A15 Nb3Ge (space group Pm-3n, #223), point defect Rh(Ge), 12.5% Rh substitution; vdW-DF2; density of states within about 0.4 eV of the Fermi level 1.080 states/eV per atom